Calculated properties

Compound & Case & Method & Remark & Difference of the Hf 4f binding energy from that of gaseous HfF4 (the solid's counted from the Fermi level, and the gas's from the vacuum level) [eV] \\
\hline
amorphous HfO$_{2}$ layer between (001)-oriented TaN electrodes with an additional 4.8 oxygen atoms per square nanometre & Hf atom (bonded to 5 O at 2.03 to 2.29 Å and 1 N at 2.14 Å; bonded to the added N; 3.0 Å into the amorphous HfO2 from the electrode's outer plane) at N on O's site (2.1 Å into the amorphous HfO2 from the electrode's outer plane) in a stack & LAK ΔSCF on r2SCAN geometries & atoms' shifts narrowly missed their lab check; one small model of the interface; the stack has a lower, rebuilt form; includes a wider rearrangement of the stack; a final state screened by an electron from the metal, up to 1 eV under the poorly screened one; the oxide's binding energies are probably too high & -8.50 \\
amorphous HfO$_{2}$ layer between (001)-oriented Ti$_{3}$AlC electrodes & Hf atom (bonded to 1 N at 2.04 Å and 5 O at 2.06 to 2.39 Å; bonded to the added N; 2.8 Å into the amorphous HfO2 from the electrode's outer plane) at N on O's site (1.6 Å into the amorphous HfO2 from the electrode's outer plane) in a stack & LAK ΔSCF on r2SCAN geometries & atoms' shifts narrowly missed their lab check; one small model of the interface; the stack's own moments are left out; the oxide's binding energies are probably too high & -8.53 \\